BeSrF$_{4}$ (P2$_{1}$/c), lithium dopant on a beryllium site ($\mathrm{Li_{Be}}$), 1 in 8
functional: DFT (r2SCAN)
substitution energy E$_{sub}$: 5.6 eV

TaVMn2Ir2Al2 (P-4m2)
functional: r²SCAN+rVV10
density of states N(E) averaged over approximately E$_{F}$ ± 0.4 eV: 0.160 states/eV per atom

SnRh$_{2}$Y (P4/mmm), neutral rhodium-on-yttrium antisite defect ($\mathrm{Rh_{Y}}$), 32-atom cell, from the pure elements
functional: PET-OMat-S (machine-learned potential)
defect formation enthalpy ΔH$_{f}$: 2.6 eV

RhFe$_{4}$Cr (F$\bar{4}$3m), gold dopant on a rhodium site ($\mathrm{Au_{Rh}}$), 1 in 4
functional: hybrid DFT (HSE06)
remark: doubtful
net magnetic moment of the simulation cell (spin only): 65.2 μ_B

In$_{3}$SbS$_{6}$ (P2$_{1}$/m)
functional: hybrid DFT (HSE06)
theoretical minimum direct band gap: 2.323 eV

K2NiF4-type Ca2SiO4 (I4/mmm), (001) surface, 11.6 Å film
functional: MACE-MPA-0 (machine-learned potential)
γ$_{surf}$: 0.8 J m-2

Zn$_{2}$Au$_{2}$YSr (C2/m)
functional: SevenNet-l3i5 (machine-learned potential)
V/N: 24 Å³/atom

CuPdMgO$_{4}$ (Imma), neutral copper monovacancy ($\mathrm{V_{Cu}}$), 28-atom cell, from the pure elements
functional: r²SCAN+D3(BJ)-ATM
defect formation enthalpy ΔH$_{f}$: 2.7 eV

ZnNbSc$_{2}$ (P4/mmm), molybdenum dopant on a niobium site ($\mathrm{Mo_{Nb}}$), 1 in 8
functional: PBEsol+DMFT
highest long-lived on-site d-electron moment in the paramagnetic (PM) phase: 0.214 μ_B
largest equal-time local magnetic moment of any d shell: 1.839 μ_B

TaZrCrC$_{3}$ (Imm2)
functional: MACE-MPA-0 (machine-learned potential)
heat of formation: -0.4 eV atom⁻¹

InCuAu$_{2}$ (I$\bar{4}$m2), lead dopant on an indium site ($\mathrm{Pb_{In}}$), 1 in 9
functional: DFT (r2SCAN)
substitution energy E$_{sub}$: 1.0 eV

Ag2ZnSiO4 (I-4), (100) surface, 9.9 Å film
functional: hybrid DFT (HSE06)
theoretical minimum direct band gap: 2.461 eV

Ge$_{2}$Si (P$\bar{3}$m1), (10$\bar{1}$0) surface, 3.4 Å film, hydrogen-capped
functional: hybrid DFT (HSE06)
theoretical minimum direct band gap: 3.078 eV

KSe (P$\bar{6}$2m)
functional: DFT (r2SCAN)
a-axis length: 8.916 angstrom
cell parameter along the c axis: 6.054 angstrom

α-PbO$_{2}$ (Pbcn), cobalt dopant on a lead site ($\mathrm{Co_{Pb}}$), 1 in 8
functional: r²SCAN+rVV10
substitution energy E$_{sub}$: 1.3 eV

IrRu$_{4}$ (R$\bar{3}$m), neutral iridium monovacancy ($\mathrm{V_{Ir}}$), 35-atom cell, Ru-rich
functional: DFT (r2SCAN)
defect formation enthalpy ΔH$_{f}$: 2.8 eV

AlRu$_{2}$Mo (P4/mmm), (110) surface, 8.4 Å film
functional: DFT (r2SCAN)
avg. NN distance r$_{NN}$: 2.557 angstrom
slab thickness d between the centres of the outermost atoms: 6.684 angstrom
shortest interatomic distance: 2.513 angstrom

Cu$_{2}$Ag$_{3}$ (R$\bar{3}$m), neutral silver monovacancy ($\mathrm{V_{Ag}}$) (next to 9 Ag and 3 Cu), 35-atom cell, Ag-rich
functional: SevenNet-l3i5 (machine-learned potential)
defect formation enthalpy ΔH$_{f}$: 0.8 eV

Al$_{2}$TaTi$_{3}$C$_{2}$ (P3m1), (11$\bar{2}$0) surface, 7.6 Å film
functional: DFT (r2SCAN)
avg. NN distance r$_{NN}$: 2.228 angstrom
slab thickness d between the centres of the outermost atoms: 6.121 angstrom
shortest interatomic distance: 1.998 angstrom

Sn$_{2}$Pb$_{2}$SeTe$_{3}$ (C2/m), (010) surface, 4.4 Å film
functional: DFT (r2SCAN)
avg. NN distance r$_{NN}$: 2.907 angstrom
slab thickness d between the centres of the outermost atoms: 2.408 angstrom
shortest interatomic distance: 2.746 angstrom

NaCl-type InAs
functional: sX-LDA
density of states N(E) averaged over approximately E$_{F}$ ± 0.4 eV: 0.504 states/eV per atom

CaPd4Ga6 (P-6m2)
functional: r²SCAN+rVV10
density of states N(E) averaged over approximately E$_{F}$ ± 0.4 eV: 0.334 states/eV per atom

TiHf$_{2}$SSe$_{5}$ (P3m1), neutral sulfur monovacancy ($\mathrm{V_{S}}$), 36-atom cell, from the pure elements
functional: r²SCAN+D3(BJ)
defect formation enthalpy ΔH$_{f}$: 4.7 eV

2H-MoSe2 (P63/mmc), Ni substituting for Mo, 1 in 8
functional: DFT-PBEsol
theoretical energy gap between occupied and unoccupied states: 0.000 eV